DFT results

MS-PBEl gives cubic ZnTiF₆ (Fm3̄m) ((001)-plane biaxial strain: +3%, cell clamped out of plane) an E_strained − E_unstrained of 13.80 meV atom⁻¹ and a mean biaxial stress (tension positive) of 4.797 GPa. r2SCAN+SOC predicts that YScPd2Ga2 (P-3m1) has a formation energy from the elements of -0.93 eV/atom. HISS gives HfNi2Si2 (I4/mmm) an atomic volume of 13.2 Å^3/atom. r2SCAN predicts that BeMg3Te3S (Cm) has a direction-averaged hole mass mh (harmonic mean) of 0.455 mₑ, a highest Γ-point phonon frequency of the simulation cell of 437.5 cm⁻¹ and a ΔE_mix vs. Cm BeMg₃Te₄ and Cm BeMg₃S₄ of 2.075 meV atom⁻¹. PET-OMat-S (machine-learned potential) gives tetragonal VPtGa₂ (P4/mmm) a G_Hill of 39.41 GPa, a modulus of elasticity (Hill average) of 108.6 GPa, a single-crystal elastic constant C11 of 256.8 GPa, a single-crystal elastic constant C12 of 58.91 GPa, a single-crystal elastic constant C13 of 124.9 GPa and a single-crystal elastic constant C33 of 197.0 GPa. r2SCAN gives orthorhombic K₄SiGeP₄ (I222) (uniaxial strain ε = +2% along [001]) (remark: without LO-TO splitting) a highest Γ-point phonon frequency of 445 cm⁻¹. PBEsol predicts that orthorhombic LaPd₂Al (Pmmn) (fixed SrPd₂Al cell) has a bulk resistivity at room temperature of 34.8 μΩ cm. r2SCAN gives tetragonal CsRbGeBr₄ (I4mm) an electron effective mass m* of 0.20 mₑ. SevenNet-0 (machine-learned potential) predicts that tetragonal La₅In (P4/mmm) (remark: doubtful: it relaxed to a cell whose proportions differ from the given one's by over 8%) has a bulk modulus B of 31 GPa. r2SCAN+rVV10 predicts that hexagonal CrSn₂ (P6₂22) (remark: not the ground state) has a total magnetic moment per atom of 1.28 Bohr magnetons per atom. PBEsol+D3 predicts that CaF2 (P42/mnm) has a formation energy from the elements of -4.19 eV/atom. Measurements on CaF2 (fluorite, Fm-3m) find a formation enthalpy of -1219.6 kJ/mol (298 K). GFN1-xTB (tight binding) gives trigonal WMo₂S₅Te (P3m1) ((0001) biaxial strain, ε = +1%) (remark: doubtful: it relaxed to a cell whose proportions differ from the given one's by over 8%) an atomic volume of 17.6 Å^3/atom. HSE06 gives Heusler HfPd2Sn (Fm-3m) an electronic DOS in a window of about ±0.2 eV centered on the Fermi energy of 0.280 states/eV per atom and an avg. Fermi velocity vF of 7.053 10⁵ m/s. M06-SX gives hexagonal GaAs (P6₃/mmc) a calculated Eg of 0.00 eV. In experiments on GaAs (cubic, F-43m), the band gap is 1.35 eV. r2SCAN+D3(BJ)-ATM predicts that orthorhombic KCN (Pmmn) has an atomic volume of 22.1 Å^3/atom. PBEsol predicts that trigonal Sn₃Mg₃Se₅Te (P3m1) (remark: doubtful) has a ⟨ε∞⟩ of 8.286 and a static refractive index n(0) averaged over directions of 2.878. MACE-MPA-0 (machine-learned potential) gives tetragonal MnRh₂Al₃ (P4/mmm) ((110) biaxial strain, ε = +2%) a lowest zone-center optical phonon frequency (negative if imaginary) of 86.49 cm⁻¹. LC-ωPBE gives orthorhombic BaAlGaSe₄ (Ama2) a calculated Eg of 8.14 eV. BEEF-vdW predicts that orthorhombic Mg₃CdO₄ (Cmmm) (remark: doubtful) has a direction-averaged hole mass mh (harmonic mean) of 1.486 mₑ. M05 gives orthorhombic Pb₄SSe₃ (Pmmm) a calculated Eg of 1.48 eV. r2SCAN predicts that rhombohedral Hg₄SSe₃ (R3m) has a volumetric mass density of 7.760 g cm⁻³, an average nearest-neighbor distance of 2.634 Å, a length of lattice vector a of 4.327 Å, a unit cell dimension c of 42.42 Å and a ⟨dNN⟩ (Hg site, 4-fold coordination) of 2.651 Å. LDA predicts that tetragonal CaMgSi (P4/nmm) has a formation energy from the elements of -0.46 eV/atom. LDA predicts that tetragonal HfTiZnIn (P4mm) has a formation energy from the elements of -0.23 eV/atom. HSE06 predicts that orthorhombic LaCo₂NiCu₂ (Cccm) has a calculated Eg of 0.00 eV. SevenNet-0 (machine-learned potential) predicts that trigonal Mg₂HgSSe₂ (P3m1) (remark: without LO-TO splitting) has a highest Γ-point phonon frequency of 293 cm⁻¹. LDA predicts that orthorhombic NbSi₂ (Cmcm) ((001) biaxial strain, ε = -1.2%) has an electronic DOS in a window of about ±0.2 eV centered on the Fermi energy of 0.427 states/eV per atom. LDA gives K3SbSe3 (R3m) (remark: doubtful) an electron effective mass m* of 1.00 mₑ. TASK gives orthorhombic SnSiO₄ (Cmmm) a calculated lowest direct bandgap of 4.013 eV. rev-vdW-DF2 gives rocksalt PbS (shear strain of +4.5% between the [110] and [001] directions) a calculated lowest direct bandgap of 0.481 eV. Experimentally, unstrained PbS (rocksalt, Fm-3m) has a smallest direct gap of 0.41 eV (300 K, direct). WC predicts that rhombohedral WMo₄ (R3̄m) has an electronic DOS in a window of about ±0.2 eV centered on the Fermi energy of 0.575 states/eV per atom. r2SCAN+rVV10 predicts that tetragonal LaCuAl₃ (I4mm) has an atomic volume of 19.4 Å^3/atom. MACE-MPA-0 (machine-learned potential) gives trigonal BaOsRuO₆ (P312) a formation energy from the elements of -1.66 eV/atom.